barium titanium lead oxide (Ba2TiPbO6) (space group Fm-3m), nitrogen-for-oxygen substitution, x_N = 16.7%; RPBE; net spin magnetization integrated over the cell 1 Bohr magnetons; highest spin moment of any atom 0.292 Bohr magnetons
scandium indium nitride (Sc3In2N5) (space group C2/m), neutral nitrogen vacancy (next to 4 In and 2 Sc), 30-atom supercell, elemental reference states; SCAN (remark: doubtful: it includes the strain energy of another functional's geometry); energy of formation 2.6 eV
hexagonal antiperovskite Ba3NBi(10-10) surface, 20.2 Å slab; PBE; electron affinity (EA) 2.6 eV
Ge3Si2C (space group Imm2); PET-MAD-S 1.6 (machine-learned potential) (remark: without LO-TO splitting); highest optical phonon frequency at Γ 761 cm-1